With LDA, we obtain for tetragonal FeGa2Se4 (P-42m) (remark: not the ground state) a net magnetic moment of 0.6 μB/atom.
With vdW-DF-C09, we obtain for rhombohedral LiNi (R-3m) (on the lattice of MgNi) a net magnetic moment of 0.1 μB/atom.